Compound & Symmetry & Method & Bulk modulus [GPa] \\
\hline
TiZr2Ru4Ge2Si2 & No. 71 & PBEsol & 196 \\